Simulation summary

Compound & Space group & Case & Functional & Remark & Result & experiment \\
\hline
ZrTiPdIn & P4mm & - & rSCAN & doubtful: it includes the strain energy of another functional's geometry & energy of formation -0.43 eV/atom & - \\
Sc2RuPd & No. 123 & lattice parameters set to Sc2RuNi values & r2SCAN+SOC & - & density of states within about 0.2 eV of the Fermi level 0.278 states/eV per atom & - \\
NbPd2 & No. 71 & - & HSE06 hybrid DFT & doubtful: it includes the strain energy of another functional's geometry & energy of formation -0.54 eV/atom & - \\
KMg4Sb3 & No. 166 & - & r2SCAN meta-GGA & - & lowest optical phonon at the zone centre (negative if imaginary) 50.45 cm⁻¹ & - \\
Sb3Se2 & R-3m & - & PET-OMat-S (machine-learned potential) & - & volume 28.2 Å³/atom & - \\
CuAgCl2 & No. 115 & - & GFN1-xTB (tight binding) & doubtful: it relaxed to a cell whose proportions differ from the given one's by over 8% & volume 23.8 Å³/atom & - \\
La4Ni2Zn2BC & I4/mmm & - & TM & - & volume 21.2 Å³/atom & - \\
In3BN2P2 & No. 115 & - & vdW-DF-cx & - & density of states within about 0.2 eV of the Fermi level 0.110 states/eV per atom & - \\
Mn2OsSi & F-43m & - & PBEsol+DMFT & not the ground state & largest lasting moment of a d shell in the paramagnet 2.916 μB; largest instantaneous moment of a d shell 3.210 μB & - \\
GeSi4C4Sn & No. 82 & - & vdW-DF2 & - & elastic constant C13 72.80 GPa; elastic constant C33 247.8 GPa; elastic constant C44 144.5 GPa; Poisson's ratio (Hill average) 0.153; Vickers hardness (empirical estimate) 17.71 GPa; longitudinal speed of sound in a polycrystal 8.294 km/s & - \\
Ti3AgGa2 & P4/mmm & - & r2SCAN+D3(BJ) & - & computed band gap 0.00 eV & - \\
VTaGe4 & C2/m & at 10 GPa & DFT (PBEsol) & - & lowest optical phonon at the zone centre (negative if imaginary) 147.7 cm⁻¹ & - \\
barium disilicide & No. 191 & - & M06-SX & - & density of states within about 0.2 eV of the Fermi level 0.418 states/eV per atom; mean Fermi velocity 7.946 10⁵ m/s & - \\
Y2SbSe & No. 166 & - & r2SCAN meta-GGA & - & bulk modulus 71 GPa & - \\
Rb4AlGa3Si2Ge2 & No. 44 & uniaxial strain ε = +2.4% along [001] & DFT (PBEsol) & without LO-TO splitting & top optical phonon 417 cm-1 & - \\
CrCu3As2 & No. 115 & - & r2SCAN meta-GGA & - & density of states within about 0.2 eV of the Fermi level 0.455 states/eV per atom; spin polarisation near the Fermi level 51.01 %; largest spin moment on one atom 2.742 μB & - \\
rhombohedral barium titanate & - & at 5 gigapascals & SCAN0 & - & computed band gap 4.57 eV & BaTiO3 (P4mm) at ambient pressure: band gap 3.05 eV (ceramic, 298 K) \\
CaPbTi2O6 & No. 99 & - & DFT-LDA & - & energy of formation -3.11 eV/atom & - \\
ordered Ba0.125Sr0.875Si2 & No. 6 & - & HSE06 hybrid DFT & - & computed band gap 0.93 eV & - \\
RaAlInTe4 & No. 23 & +2.4% [100] uniaxial strain, lateral dimensions fixed & r2SCAN meta-GGA & without LO-TO splitting & top optical phonon 304 cm-1 & - \\
Au2P2Se3S & No. 1 & - & r2SCAN+D3(BJ) & without LO-TO splitting & top optical phonon 513 cm-1 & - \\
ZnHfN2 & No. 122 & biaxially strained by +0.8% in the (001) plane & r2SCAN meta-GGA & without LO-TO splitting & top optical phonon 748 cm-1 & - \\
In2ZrF6 & No. 12 & uniaxial strain ε = -1% along [100] & r2SCAN+SOC & - & energy relative to the unstrained cell 0.268 meV/atom; uniaxial stress, positive in tension -0.428 GPa & - \\
SrCa5S2Se4 & C2/m & - & rev-vdW-DF2 & doubtful & mean electron mass 0.40 m_e & - \\
VSi & P213 & - & PBEsol+SOC & - & density of states within about 0.2 eV of the Fermi level 0.498 states/eV per atom & - \\
ZrV2O4 & No. 74 & - & HSE06 hybrid DFT & - & computed smallest direct gap 2.960 eV; largest spin moment on one atom 2.241 μB & - \\
Y6AlGaC2 & No. 225 & - & r2SCAN meta-GGA & - & volume 23.1 Å³/atom & - \\
InBiTa2O8 & No. 2 & - & vdW-DF3-opt2 & - & computed smallest direct gap 3.198 eV & - \\
B33 NiTi & - & biaxially strained by -0.5% in the (001) plane & HSEsol & - & lowest optical phonon at the zone centre (negative if imaginary) 168.7 cm⁻¹ & - \\
BaMnN3 & Cmcm & - & r2SCAN meta-GGA & doubtful: the average over energy may be far from the value at the Fermi level itself, and can even change the other way & density of states within about 0.2 eV of the Fermi level 0.431 states/eV per atom & - \\
Ba2CrTaO6 & Fm-3m & - & DFT (PBEsol) & not the ground state & highest zone-centre vibration of the computed cell 777.0 cm⁻¹; largest spin moment on one atom 2.424 μB & - \\
Li6BiSb & P4/mmm & 1 + 1 superlattice & r2SCAN meta-GGA & - & hole mass (harmonic mean over directions) 0.266 m_e & - \\